TiRuPtAl (P4mm) by r2SCAN+D3(BJ) -> volume 14 Å³ per atom